Computed values

| Compound | Space group | System | Method | Remark | Formation enthalpy [eV per atom] | measured |
|---|---|---|---|---|---|---|
| Zr₂PtNiSi₄ | #36 | ordered, space group Cmc21, 50% unlike pairs | DFT (r2SCAN) | - | -0.50 | - |
| TiNbAl₆ | #12 | - | revTPSS | doubtful: it includes the strain energy of another functional's geometry | -0.42 | - |
| SiP₄Se₇ | #164 | - | DFT-LDA | - | -0.01 | - |
| CoCu₅Al₄ | #156 | - | SevenNet-l3i5 (machine-learned potential) | - | 0.00 | - |
| MgCo₂Sn | #123 | - | hybrid DFT (HSE06) | - | 0.18 | - |
| TiPt₉Cu₂ | #139 | ordered, space group I4/mmm, 56% unlike pairs | MACE-MPA-0 (machine-learned potential) | - | -0.38 | - |
| Mg₃Pt₂Al₄ | #12 | - | DFT (r2SCAN) | - | -0.62 | - |
| VIr4Pd3 | I4/mmm | - | DFT (r2SCAN) | - | -0.10 | - |
| Ta₂VSnSe₈ | #156 | - | TM | doubtful: it includes the strain energy of another functional's geometry | -0.66 | - |
| cesium hexachlorotantalate | #12 | - | hybrid DFT (HSE06) | - | -1.67 | CsTaCl6 (phase not stated): formation enthalpy -1410 kJ/mol (single crystal, 298 K) |
| Ba₂PbBr₃I₃ | #143 | - | PET-OMAD-S (machine-learned potential) | - | -1.74 | - |
| SrPtGa₆ | #123 | - | optB88-vdW | - | -0.51 | - |
| Mn₂MoS₂Se₄ | #156 | - | rVV10 | - | -0.50 | - |
| TiNiSi₄ | #22 | - | DFT (PBEsol) | - | -0.30 | - |
| Nb₂Ti₂BiSb | #107 | - | PET-MAD-S 1.6 (machine-learned potential) | - | -0.12 | - |
| In3Ga4SbAs6 | R3m | - | DFT (PBEsol) | - | -0.21 | - |
| Ni2SnCuIn2 | P-6m2 | - | DFT-LDA | - | 0.37 | - |
| Ba₂CaTe₃ | #164 | - | DFT (r2SCAN) | - | -2.03 | - |
| MgZrZn | #129 | - | DFT-LDA | doubtful: it includes the strain energy of another functional's geometry | -0.13 | - |
| MnPd₂Pt₉ | #123 | - | DFT (PBEsol) | - | -0.13 | - |
| Co₃SiGe₂ | #164 | - | DFT (r2SCAN) | doubtful | -0.02 | - |
| BaBiSe2F | P4/nmm | - | DFT (PBEsol) | - | -1.73 | - |
| TaW₆Ti | #123 | - | PET-OMat-S (machine-learned potential) | - | -0.08 | - |
| KAgCl₃ | #15 | - | vdW-DF-C09 | doubtful: it relaxed to a cell whose proportions differ from the given one's by over 8% | -1.24 | - |
| Sr2FeTaO6 | P4/mmm | - | vdW-DF-cx | - | -2.99 | - |
| HfZr2VN4 | C2 | spins ferromagnetic | DFT (r2SCAN) | - | -1.75 | - |
| stillwellite-type calcium borophosphate | - | - | DFT (PBEsol) | - | -2.71 | - |
| CsBaAs | #189 | - | MS-B86bl | - | -0.53 | - |
| Ba₂AlGeP | #11 | - | rSCAN | doubtful: it includes the strain energy of another functional's geometry | -0.85 | - |
| ordered Sr₀.₅Ca₀.₅O₂ | #12 | - | MACE-MPA-0 (machine-learned potential) | doubtful: it relaxed to a cell whose proportions differ from the given one's by over 8% | -2.09 | - |
| Nb₅Pd | #123 | - | PET-OMAD-S (machine-learned potential) | - | -0.09 | - |
| Hf₄BP₃ | #221 | - | hybrid DFT (HSE06) | doubtful: it includes the strain energy of another functional's geometry | -1.18 | - |